Simulation summary

crystal & system & functional & remark & result \\
\hline
Si(111), with one H on each top Si atom & etch step (*Si)SiHCl2 + H(g) → *Si• + SiH2Cl2(g) (H• breaking the last Si-Si back bond), 1.15 nm² cell & rev-vdW-DF2//r²SCAN+rVV10 & not checked against measurements & ΔE_r from isolated reactants to desorbed products -0.98 eV; final-state energy before desorption, relative to the separated reactants -1.27 eV; reaction energy of the product desorption step 0.29 eV \\
gaseous Ru(NMe2)⁻ & triplet, anion of: (dimethylamido)ruthenium & r²SCAN-D4//ωB97X-D3(BJ) & - & electronic spin-state splitting E_quintet − E_triplet 0.09 eV \\